| compound | system | functional | remark | mean ICOHP for Br-Pt pairs where the added Br binds to 2 Pt [eV] | mean bromine–platinum bond order (ICOBI) for added bromine bound to 2 Pt |
|---|---|---|---|---|---|
| Br-covered Pt(111) at a coverage of 11.2 Br atoms/nm², starting from the clean surface | surface unit cell of 0.80 nm² | r²SCAN+rVV10 | a rebuilt layer, which a real surface needn't reach; from a provisional projection; r2SCAN+rVV10's magnetism here may be an artefact | -2.05 | 0.34 |